r²SCAN+rVV10 with HSE06 band edges run on YSb(100)/InP(110) interface (remark: this method failed a lab check: a barrier's change between two metals on one substrate) finished: n-type Schottky barrier height = 0.45 eV, p-type Schottky barrier height = 0.94 eV
r²SCAN with HSE06 band edges run on YIn3/GaN(10-10) Schottky contact (remark: this method failed its lab check) finished: n-type Schottky barrier height = 1.01 eV, p-type Schottky barrier height = 2.14 eV
r²SCAN+rVV10 with HSE06 band edges run on TiAl(101)/Hf-terminated orthorhombic perovskite-structured SrHfO3(010) stack finished: n-type Schottky barrier height = 1.88 eV
r²SCAN+rVV10 with HSE06 band edges run on Co2FeSi(110)/HgCdTe2(100) [zincblende (110)] interface (remark: this method failed a lab check: a barrier's change between two metals on one substrate) finished: n-type Schottky barrier height = -0.22 eV, p-type Schottky barrier height = 0.65 eV
r²SCAN with HSE06 band edges run on YNi3/Ge(001) Schottky contact (remark: this method failed its lab check) finished: n-type Schottky barrier height = 0.14 eV, p-type Schottky barrier height = 0.51 eV
r²SCAN with HSE06 band edges run on LaIr2/Ga2AsP(110) Schottky contact (remark: this method failed its lab check) finished: n-type Schottky barrier height = 1.01 eV, p-type Schottky barrier height = 0.80 eV
r²SCAN with HSE06 band edges run on Zr2Si on Si(110), with segregated Ag (remark: this method failed its lab check) finished: n-type Schottky barrier height = 0.44 eV, p-type Schottky barrier height = 0.67 eV
r²SCAN+rVV10 with HSE06 band edges run on NbTe2(20-1)/CaZn2As2(0001) interface (remark: this method failed a lab check: a barrier's change between two metals on one substrate) finished: n-type Schottky barrier height = 1.30 eV, p-type Schottky barrier height = -0.09 eV